DFT results

Within PBEsol on HSE06 geometries, a Ga–N defect pair (Ga(In)–N(O)) in cubic indium(III) oxide (charge 0, spin 1/2, on the In site with 6 O at a mean 2.19 Å, about C1 symmetry, nucleus: N with 1 Ga at 2.00 Å and 3 In at 2.18 to 2.49 Å, part of the defect and with the most spin) is found to have an isotropic ¹⁴N hyperfine coupling a of 20.7 MHz, an axial ¹⁴N hyperfine coupling b (A∥ = a + 2b) of 32.3 MHz, a quadrupole coupling eQVzz/h of ¹⁴N of 4.20 MHz and a net spin on the atom (in its Voronoi cell) of 0.736 electrons.

A Hf–O defect pair (Hf(Si)–O(i)) in β-silicon nitride in P63/m (charge -1, spin 1/2, about C1 symmetry, nucleus: N with 3 Si at 1.73 to 1.75 Å, 4.84 Å from the atom with the most spin) was studied in r2SCAN on HSE06 geometries (remark: this charge is never the stable one; in a test radical the isotropic part was over 25% off the all-electron value), where its isotropic ¹⁴N hyperfine coupling a equals 3.27 MHz and its axial ¹⁴N hyperfine coupling b (A∥ = a + 2b) equals 1.41 MHz.

Sb substituting for N in aluminum nitride (AlN) (charge -1, spin 1/2, about Cs symmetry, nucleus: N with 4 Al at 1.86 to 1.93 Å, 1.93 Å from the atom with the most spin) was studied in DD-PBE0 on HSE06 geometries, where its isotropic ¹⁴N hyperfine coupling a equals 26.2 MHz, its axial ¹⁴N hyperfine coupling b (A∥ = a + 2b) equals 1.42 MHz, its quadrupole coupling eQVzz/h of ¹⁴N equals -0.73 MHz and its net spin on the atom (in its Voronoi cell) equals 0.038 electrons.

A B–Mn defect pair (B(Ga)–Mn(Ga)) in gallium nitride (GaN) (charge +1, spin 3/2, about C1 symmetry, nucleus: N with 1 Mn at 1.88 Å and 3 Ga at 2.00 to 2.01 Å, 1.88 Å from the atom with the most spin) was studied in hybrid DFT (HSE06), where its isotropic ¹⁴N hyperfine coupling a equals -3.98 MHz, its axial ¹⁴N hyperfine coupling b (A∥ = a + 2b) equals -2.57 MHz, its quadrupole coupling eQVzz/h of ¹⁴N equals 1.50 MHz, its field-gradient asymmetry η equals 0.25, its net spin on the atom (in its Voronoi cell) equals -0.107 electrons and its net s spin on the atom (in its PAW sphere) equals -0.006 electrons.